formula  space group  case  theory  result
Cs2MnS2  Ibam  +2% uniaxial strain along [001]  DFT (PBE)  largest atomic spin magnetic moment 4.097 μ_B; strain energy 1.561 meV/atom; uniaxial stress (tension positive) 0.737 GPa
Ag₂CrFO₂  C2/m  -  PBE+U  largest atomic spin magnetic moment 2.980 μ_B